[HSE06@PBE] Ga2SeS, sheet: calculated smallest direct gap = 2.976 eV
[DFT-LDA] IrCuAl2 [P3m1], on the lattice of NiCuAl2: mean density of states in a window of roughly ±0.2 eV centred on EF = 0.374 states/eV per atom, mean Fermi speed = 6.762 10⁵ m/s
[HSE06@PBE] AgAu3O2 [R-3m], -1.5% biaxial strain in the (0001) plane: calculated E_gap = 1.63 eV
[GGA-PBE] W₆Ag intermetallic [#69], under biaxial strain of -1.6% in the (100) plane: calculated E_gap = 0.00 eV
[PBEsol+U] NdGa₃ intermetallic [#221]: mean density of states in a window of roughly ±0.4 eV centred on EF = 0.394 states/eV per atom, maximum site-projected spin moment = 2.856 μ_B
[GGA-PBEsol] HfNiGe₂Si₂ [#22]: atomic volume = 15.2 Å3/atom
[MACE-MPA-0 (machine-learned potential)] lithium carbide LiC [#71], under biaxial strain of +1.5% in the (001) plane: softest optical mode frequency at q = 0 (negative if unstable) = 263.1 1/cm
[revPBE] sodium lithium bismuth oxide Na₂LiBiO₄ [#187]: enthalpy of formation = -1.00 eV per atom